compound, symmetry, case, functional, remark, result
LaN2V, P3_121, "(10-10)-oriented surface, 16.0 Å thick", r2SCAN meta-GGA, -, "near-Fermi-level density of states (DOS, window half-width ≈ 0.2 eV) 0.398 states/eV per atom; spin polarization near the Fermi level 35.17 %; largest local spin magnetic moment μ_spin 1.342 μ_B"
BaCl4Pb, P4/mmm, "(101)-oriented surface, 8.2 Å thick", HSE06 hybrid DFT, -, mean nearest-neighbour distance 3.018 Å; geometric slab thickness excluding atomic radii 6.269 Å; minimum interatomic distance 2.899 Å
Al6CoNi3Ru2, P4mm, -, r2SCAN meta-GGA, -, lattice parameter a 2.948 Å; c lattice constant 16.91 Å
BaInP, Pnma, "(100) surface, 7.6 Å film", HSE06 hybrid DFT, doubtful, "near-Fermi-level density of states (DOS, window half-width ≈ 0.2 eV) 0.242 states/eV per atom"